Calculated properties

According to r²SCAN, Zr-site Ga paired with O-site C (Ga_Zr–C_O) in baddeleyite (zirconium(IV) oxide) (defect charge -3, O site with CN = 4, host d(O–Zr) = 2.15–2.27 Å) (remark: such values missed their lab check) has an O 1s binding energy shift relative to defect-free bulk in the initial-state approximation (single atom 2.3 Å from the defect centre) of -0.52 eV, an O 1s binding energy shift relative to defect-free bulk in the initial-state approximation (single atom 2.5 Å from the defect centre) of -0.89 eV, an initial-state O 1s ΔBE referenced to the defect-free host (1 atom, distance to defect center 2.6 Å, algebraic minimum over 2 nonequivalent sites at that distance) of -1.16 eV, an initial-state O 1s core-level shift (CLS, binding-energy scale) from pristine bulk for one atom in the shell 2.6 Å from the defect center, higher in value of the shell's 2 site classes of -0.52 eV, an initial-state O 1s ΔBE referenced to the defect-free host (1 atom, distance to defect center 3.0 Å, algebraic minimum over 2 nonequivalent sites at that distance) of -0.99 eV and an initial-state O 1s core-level shift (CLS, binding-energy scale) from pristine bulk for one atom in the shell 3.0 Å from the defect center, higher in value of the shell's 2 site classes of -0.49 eV.

According to r²SCAN, Hf-site Ti paired with O-site S (Ti_Hf–S_O) in monoclinic hafnium(IV) oxide (P2_1/c) (defect charge 0, O site with CN = 4, host d(O–Hf) = 2.14–2.25 Å) (remark: such values missed their lab check) has an O 1s binding energy shift relative to defect-free bulk in the initial-state approximation (single atom 2.1 Å from the defect centre) of 0.31 eV, an initial-state O 1s ΔBE referenced to the defect-free host (1 atom, distance to defect center 2.4 Å, algebraic minimum over 2 nonequivalent sites at that distance) of -0.32 eV, an initial-state O 1s core-level shift (CLS, binding-energy scale) from pristine bulk for one atom in the shell 2.4 Å from the defect center, higher in value of the shell's 2 site classes of 0.71 eV, an O 1s binding energy shift relative to defect-free bulk in the initial-state approximation (single atom 2.5 Å from the defect centre) of -0.67 eV, an O 1s binding energy shift relative to defect-free bulk in the initial-state approximation (single atom 2.6 Å from the defect centre) of 0.17 eV and an O 1s binding energy shift relative to defect-free bulk in the initial-state approximation (single atom 3.0 Å from the defect centre) of 0.58 eV.

According to r²SCAN, Hf-site Ti paired with O-site N (Ti_Hf–N_O) in hafnium zirconate (Pc) (polar orthorhombic, layer-by-layer Hf/Zr ordering on (001), defect charge +3, O site (nearest neighbors: 2 Hf at 2.04–2.13 Å, 1 Zr at 2.17 Å)) (remark: such values missed their lab check) has an O 1s binding energy shift relative to defect-free bulk in the initial-state approximation (single atom 1.5 Å from the defect centre) of 2.96 eV, an O 1s binding energy shift relative to defect-free bulk in the initial-state approximation (single atom 1.8 Å from the defect centre) of 2.60 eV, an O 1s binding energy shift relative to defect-free bulk in the initial-state approximation (single atom 2.2 Å from the defect centre) of 0.89 eV, an O 1s binding energy shift relative to defect-free bulk in the initial-state approximation (single atom 2.5 Å from the defect centre) of 0.70 eV, an initial-state chemical shift of the oxygen 1s binding energy, referenced to the perfect host, for the atom with the 3rd highest value among 3 distinct kinds located 3.1 Å from the centre of the defect of 0.43 eV and an initial-state O 1s core-level binding energy shift relative to the pristine crystal for an atom 3.1 Å from the defect center (2nd highest value among 3 inequivalent site types at that distance) of 0.63 eV.

At the r²SCAN level, Na at an interstitial site paired with Si-site Ga (Na_i–Ga_Si) in α-quartz silicon(IV) oxide (P3_221) (defect charge of 0) (remark: such values missed their lab check) shows an O 1s binding energy shift relative to defect-free bulk in the initial-state approximation (single atom 1.4 Å from the defect centre) of -0.71 eV, an O 1s binding energy shift relative to defect-free bulk in the initial-state approximation (single atom 1.5 Å from the defect centre) of -0.62 eV, a Si 2p binding energy shift relative to defect-free bulk in the initial-state approximation (single atom 2.7 Å from the defect centre) of -0.31 eV, an O 1s binding energy shift relative to defect-free bulk in the initial-state approximation (single atom 2.7 Å from the defect centre) of -0.97 eV, a Si 2p binding energy shift relative to defect-free bulk in the initial-state approximation (single atom 2.8 Å from the defect centre) of -0.29 eV and an O 1s binding energy shift relative to defect-free bulk in the initial-state approximation (single atom 2.9 Å from the defect centre) of -0.92 eV.

At the r²SCAN level, La-site Hf paired with La-site Hf (Hf_La–Hf_La) in hexagonal lanthanum sesquioxide (P-3m1) (defect charge 0, O site with CN = 4, host d(O–La) = 2.37–2.45 Å) (remark: such values missed their lab check) shows an O 1s binding energy shift relative to defect-free bulk in the initial-state approximation (single atom 1.3 Å from the defect centre) of -0.04 eV, an O 1s binding energy shift relative to defect-free bulk in the initial-state approximation (single atom 1.6 Å from the defect centre) of 0.34 eV, an O 1s ΔBE (initial state, defective minus perfect crystal, 2-atom average at 2.7 Å from the defect center) of 0.21 eV, an O 1s ΔBE (initial state, defective minus perfect crystal, 2-atom average at 3.1 Å from the defect center) of 0.29 eV, an O 1s ΔBE (initial state, defective minus perfect crystal, 2-atom average at 3.6 Å from the defect center) of -0.34 eV and an O 1s ΔBE (initial state, defective minus perfect crystal, 2-atom average at 3.8 Å from the defect center) of 0.32 eV.

At the r²SCAN level, Si-site P paired with Zr-site La (P_Si–La_Zr) in zircon-type ZrSiO4 (defect charge of -2) (remark: such values missed their lab check) shows an initial-state O 1s ΔBE referenced to the defect-free host (1 atom, distance to defect center 3.1 Å, algebraic minimum over 2 nonequivalent sites at that distance) of -0.79 eV, an initial-state O 1s core-level shift (CLS, binding-energy scale) from pristine bulk for one atom in the shell 3.1 Å from the defect center, higher in value of the shell's 2 site classes of -0.62 eV, an O 1s binding energy shift relative to defect-free bulk in the initial-state approximation (single atom 3.2 Å from the defect centre) of -0.88 eV, an O 1s binding energy shift relative to defect-free bulk in the initial-state approximation (single atom 3.7 Å from the defect centre) of -0.88 eV, an O 1s binding energy shift relative to defect-free bulk in the initial-state approximation (single atom 3.9 Å from the defect centre) of -0.67 eV and an O 1s BE(defective) − BE(pristine), initial state only, 2-atom mean for the lower-valued of 2 kinds of site at 4.6 Å from the defect centre of -0.85 eV.